Simulation summary

We ran PBEsol on HSE06 geometries on an N vacancy (charge +3; 5.3 Å into the amorphous Si3N4 from the interface at the N face (000-1) of GaN; nearest its centre are Si at 1.9 Å, N at 2.3 Å and N at 2.3 Å) in a stack of Si3N4 on polar-face GaN (remark: atoms' shifts narrowly missed their lab check; one small model of the interface; includes a wider rearrangement of the stack) and found that its defect-induced ΔEB(N 1s) (initial state, one atom 2.8 Å from the defect center, higher of 2 distinct values there) is 0.99 eV, its defect-induced initial-state N 1s CLS of a single atom at 2.9 Å from the centre of the defect is 1.12 eV, its defect-induced initial-state Si 2p CLS of a single atom at 2.9 Å from the centre of the defect is 0.94 eV, its initial-state Si 2p core-level shift (CLS) in binding energy due to the defect for a single atom at 3.0 Å from its centre (lower in value of 2 inequivalent sites there) is 0.54 eV, its defect-induced ΔEB(Si 2p) (initial state, one atom 3.0 Å from the defect center, higher of 2 distinct values there) is 1.12 eV and its defect-induced initial-state N 1s CLS of a single atom at 3.0 Å from the centre of the defect is 1.17 eV.
When an N vacancy (charge 0; spin moment 1 μB; 4.3 Å into the amorphous Si3N4 from the interface; nearest its centre are Si at 1.6 Å, Si at 1.7 Å and Si at 2.0 Å) in a stack of Si3N4 on Si(001) is calculated with PBEsol on HSE06 geometries (remark: atoms' shifts narrowly missed their lab check; one small model of the interface), the defect-induced ΔEB(N 1s) (initial state, one atom 2.9 Å from the defect center, higher of 2 distinct values there) is 0.19 eV, the initial-state N 1s core-level shift (CLS) in binding energy due to the defect for a single atom at 3.0 Å from its centre (lower in value of 2 inequivalent sites there) is -0.11 eV, the defect-induced ΔEB(N 1s) (initial state, one atom 3.0 Å from the defect center, higher of 2 distinct values there) is 0.09 eV, the defect-induced initial-state N 1s CLS of a single atom at 3.1 Å from the centre of the defect is 0.14 eV, the defect-induced initial-state Si 2p CLS of a single atom at 3.2 Å from the centre of the defect is 0.08 eV and the defect-induced initial-state Si 2p CLS of a single atom at 3.3 Å from the centre of the defect is 0.08 eV.